Calculated properties

* amorphous SiO2 with a surface OH concentration of 4.1 × 10¹⁴ cm⁻², etch step (*O)3SiF + HF(g) + HF(g) → (*O)2SiF2 + *OH + HF(g) (HF breaking the Si-O back bond, with a second HF as the proton's relay), one Si at the site coordinated before the step to F at 1.59 Å and O at 1.60, 1.62 and 1.63 Å, 1.45 nm² simulation cell: ωB97M-V//r2SCAN+rVV10 with a CCSD(T) cluster correction (remark: r2SCAN+rVV10 missed its lab check on barriers; a higher saddle may lie on the way; one patch of a glass that a learned potential made; one site of one small amorphous model; the reference surface relaxed to a lower form; the surface is metastable, as it has a lower form) activation energy from the adsorbed state 1.29 eV, transition-state energy vs. reactants at infinite separation 0.24 eV, backward barrier from the adsorbed product state 1.68 eV